Calculated properties

With DFT (r2SCAN), we obtain for K2ZrCl2I4 [No. 12] (remark: without LO-TO splitting) a maximum zone-center phonon frequency (no LO-TO splitting) of 314 1/cm.